Formula; Symmetry; Functional; Result
CrRhIr2; Amm2, #38; DFT (r2SCAN); "states at Fermi level with spin-orbit coupling 0.86 per eV per atom; cohesive energy with spin-orbit coupling 5.57 eV/atom"
Yb5Re2O12; C2/m, #12; DFT (r2SCAN); states at Fermi level with spin-orbit coupling 0.50 per eV per atom
Zr3IrPdAuZn3; P-6; DFT (r2SCAN); states at Fermi level with spin-orbit coupling 0.50 per eV per atom
Ba5Ga2Sn; I4/mcm, #140; DFT (r2SCAN); states at Fermi level with spin-orbit coupling 0.49 per eV per atom
La2Ir2Sn; C2/c, #15; DFT (r2SCAN); states at Fermi level with spin-orbit coupling 0.55 per eV per atom
ZrRuRhSn; F-43m, #216; DFT (r2SCAN); states at Fermi level with spin-orbit coupling 0.39 per eV per atom
ZrTa2; P63/mmc, #194; DFT (r2SCAN); "states at Fermi level with spin-orbit coupling 1.35 per eV per atom; cohesive energy with spin-orbit coupling 6.82 eV/atom"
HfZrP2; P63mc, #186; DFT (r2SCAN); "states at Fermi level with spin-orbit coupling 0.29 per eV per atom; cohesive energy with spin-orbit coupling 6.09 eV/atom"
HI8; P-1, #2; r2SCAN+rVV10; states at Fermi level with spin-orbit coupling 0.29 per eV per atom
BaPdAuGaSn; P4/nmm, #129; DFT (r2SCAN); states at Fermi level with spin-orbit coupling 0.50 per eV per atom
Au2CuGa; Amm2, #38; DFT (r2SCAN); states at Fermi level with spin-orbit coupling 0.26 per eV per atom
YPt4Ga2Al; R-3m, #166; DFT (r2SCAN); states at Fermi level with spin-orbit coupling 0.22 per eV per atom
FrCs8; I4/mmm, #139; DFT (r2SCAN); states at Fermi level with spin-orbit coupling 1.28 per eV per atom
Sc2IrGa2; P4/mbm, #127; DFT (r2SCAN); states at Fermi level with spin-orbit coupling 0.50 per eV per atom
HfTiFe2; Cmcm, #63; DFT (r2SCAN); "states at Fermi level with spin-orbit coupling 0.18 per eV per atom; cohesive energy with spin-orbit coupling 5.12 eV/atom"
CoPtZn2; Fm-3m, #225; DFT (r2SCAN); "states at Fermi level with spin-orbit coupling 0.27 per eV per atom; cohesive energy with spin-orbit coupling 3.49 eV/atom"
WNiPt; Imm2, #44; DFT (r2SCAN); "states at Fermi level with spin-orbit coupling 0.53 per eV per atom; cohesive energy with spin-orbit coupling 5.97 eV/atom"
RaNb2F11; Ibam, #72; DFT (r2SCAN); states at Fermi level with spin-orbit coupling 0.09 per eV per atom
RhAu2Bi8; C2/m, #12; r2SCAN+rVV10; states at Fermi level with spin-orbit coupling 0.58 per eV per atom
Ti4Bi2N; I4/mmm, #139; DFT (r2SCAN); states at Fermi level with spin-orbit coupling 0.50 per eV per atom
Y5Ga2Sb; I4/mcm, #140; DFT (r2SCAN); states at Fermi level with spin-orbit coupling 0.74 per eV per atom
HfAl7; Fm-3m, #225; DFT (r2SCAN); "states at Fermi level with spin-orbit coupling 0.50 per eV per atom; cohesive energy with spin-orbit coupling 4.04 eV/atom"
TaNbCS2; P3m1; r2SCAN+rVV10; "states at Fermi level with spin-orbit coupling 0.28 per eV per atom; cohesive energy with spin-orbit coupling 6.75 eV/atom"
La4Pt3Zn; Pmm2, #25; DFT (r2SCAN); "states at Fermi level with spin-orbit coupling 0.76 per eV per atom; cohesive energy with spin-orbit coupling 5.05 eV/atom"